{"formula": "Sc2AlTe", "sg": "Cmcm, No. 63", "xc": "r²SCAN", "shear modulus [GPa]": 40, "Young's modulus [GPa]": 99}
{"formula": "brownmillerite Sr2In2O5", "sg": "Ima2, No. 46", "xc": "derived from HSE06, and from the study of doping limits (r2SCAN, against HSE06's band edges)", "span between the two doping limits [eV]": 2.60}
{"formula": "ScAl7Te16O44", "sg": "P1, No. 1", "xc": "r2SCANh", "calculated band gap [eV]": 4.05}
{"formula": "GaSiSe3", "sg": "P-31m", "xc": "HSE", "calculated least direct gap [eV]": 1.98, "calculated band gap with spin-orbit coupling [eV]": 1.57}